DFT results

BiZnSrSb (#12), neutral antisite Sb on the Bi sublattice, 32-atom cell
functional: r2SCAN meta-GGA
average outward displacement of the defect's nearest neighbors: -0.032 Å
maximum displacement of a host atom from its unrelaxed position: 0.036 Å

AlIn3P2Sb2 (#42), neutral antisite In on the Al sublattice, 32-atom cell
functional: r2SCAN meta-GGA
average outward displacement of the defect's nearest neighbors: 0.140 Å
maximum displacement of a host atom from its unrelaxed position: 0.148 Å

Ag3Au2La3 (#189), neutral antisite Au on the Ag sublattice, 24-atom cell
functional: r2SCAN meta-GGA
average outward displacement of the defect's nearest neighbors: -0.029 Å
maximum displacement of a host atom from its unrelaxed position: 0.131 Å

SnPbMgSe3 (#156), neutral antisite Mg on the Sn sublattice, 54-atom cell
functional: r2SCAN meta-GGA
average outward displacement of the defect's nearest neighbors: -0.174 Å
maximum displacement of a host atom from its unrelaxed position: 0.189 Å